Computed values

When the gas-phase reaction Mo(cyclo[CH2CHCHCHCHCHCH])(CO)2 + SiH3NHSiH3 → MoH(cyclo[CH2CHCHCHCHCHCH])(N(SiH3)2)(CO)2 (second reactant: a molecular model of an imide bridge; surface modeled: silicon nitride) is calculated with r2SCAN-D4//ωB97X-D3(BJ) (remark: not checked against measurements), the reaction enthalpy at 298 K is -49.0 kJ/mol.

When the gas-phase reaction MoOCl4 + Si(OOH)(OSiH3)3 → MoO(OOSi(OSiH3)3)Cl3 + HCl (second reactant: a molecular model of a hydroperoxide; surface modeled: silica) is calculated with ωB97M-V//ωB97X-D3(BJ) (remark: not checked against measurements; the new group bends back onto the metal, which a surface may not allow), the reaction enthalpy at 298 K is -35.8 kJ/mol, the Gibbs energy of reaction at 100 °C and 1 bar is -9.4 kJ/mol, the Gibbs energy of reaction at 200 °C and 1 bar is -2.7 kJ/mol, the Gibbs energy of reaction at 300 °C and 1 bar is 3.9 kJ/mol and the Gibbs energy of reaction at 400 °C and 1 bar is 10.3 kJ/mol.

When the gas-phase reaction CoCl2 + H2 → CoHCl + HCl is calculated with ωB97M-V//PBE0-D3(BJ) (remark: not checked against measurements), the reaction enthalpy at 298 K is 146.1 kJ/mol, the Gibbs energy of reaction at 298 K and 1 bar is 138 kJ/mol, the Gibbs energy of reaction at 500 K and 1 bar is 131 kJ/mol and the Gibbs energy of reaction at 700 K and 1 bar is 125 kJ/mol.

We ran r2SCAN-D4//PBE0-D3(BJ) on the gas-phase reaction MoCpEt(CO)3 + H2 → MoCpH(CO)3 + C2H6 (remark: not checked against measurements) and found that its reaction enthalpy at 298 K is -89.3 kJ/mol.

We ran CCSD(T)//PBE0-D3(BJ) on the gas-phase reaction GaH2(iPr) → GaH3 + propene (remark: not checked against measurements) and found that its reaction enthalpy at 298 K is 93.3 kJ/mol.

When the exchange reaction RhF6(g) + Al(CH3)3(g) → Rh(CH3)F5(g) + Al(CH3)2F(g) is calculated with CCSD(T)//ωB97X-D3(BJ) (remark: not checked against measurements; a large T1 diagnostic; a species has a lower, rearranged form; a species is a high-lying quartet, not what would really form), the reaction enthalpy at 298 K is -291.3 kJ/mol.

We ran ωB97M(2)//PBE0-D3(BJ) on the gas-phase reaction PtCl2(CO)2 → PtCl(CO)2 + Cl (remark: not checked against measurements) and found that its reaction enthalpy at 298 K is 331.6 kJ/mol.

When the gas-phase reaction SeCl2 + NH3 → SeCl(NH2) + HCl is calculated with ωB97M(2)//PBE0-D3(BJ) (remark: not checked against measurements), the reaction enthalpy at 298 K is -1.6 kJ/mol.

We ran CCSD(T)//ωB97X-D3(BJ) on the gas-phase reaction MoO2Br2 + Si(OH)(OSiH3)3 → MoO2(OH)Br + SiBr(OSiH3)3 (second reactant: a molecular model of a lone silanol; surface modeled: silica) (remark: not checked against measurements) and found that its reaction enthalpy at 298 K is 54.6 kJ/mol.

We ran PW6B95-D3(BJ)//ωB97X-D3(BJ) on the homogeneous gas reaction RuO4 + HCHO → RuO2(HCOO)(OH) (addition route) (remark: not checked against measurements) and found that its reaction enthalpy at 298 K is -282.8 kJ/mol.

When the gas-phase reaction NHNH → H2 + N2 is calculated with CCSD(T)//PBE0-D3(BJ) (remark: not checked against measurements), the reaction enthalpy at 298 K is -200.3 kJ/mol.

We ran r2SCAN-D4//PBE0-D3(BJ) on the gas-phase reaction MoOCl2 → MoOCl + Cl and found that its reaction enthalpy at 298 K is 434.0 kJ/mol.

We ran ωB97M-V//PBE0-D3(BJ) on the gas-phase reaction Si(OEt)4 + NH3 → Si(NH2)(OEt)3 + EtOH (remark: not checked against measurements) and found that its reaction enthalpy at 298 K is 51.6 kJ/mol, its Gibbs energy of reaction at 298 K and 1 bar is 36 kJ/mol, its Gibbs energy of reaction at 500 K and 1 bar is 23 kJ/mol and its Gibbs energy of reaction at 700 K and 1 bar is 10 kJ/mol.

When the gas-phase silylation reaction SiHCl3 + Si2H6 → SiH3SiHCl2 + SiH3Cl is calculated with r2SCAN-D4//ωB97X-D3(BJ) (remark: not checked against measurements), the reaction enthalpy at 298 K is 10.3 kJ/mol.

When the gas-phase reaction SnCl3(OiPr) → SnCl3(OH) + propene is calculated with PBE0-D3(BJ) (remark: not checked against measurements), the reaction enthalpy at 298 K is 73.8 kJ/mol and the reaction entropy at 298 K and 1 bar is 191 J/(mol K).

We ran CCSD(T)//ωB97X-D3(BJ) on the gas-phase protolysis NbCl5 + (CH3)2NNH2 → Nb(CH3N(CH3)NH)Cl4 + HCl (remark: the same calculation in ωB97M-V missed its lab check on transition metals' reaction enthalpies) and found that its reaction enthalpy at 298 K is -47.7 kJ/mol.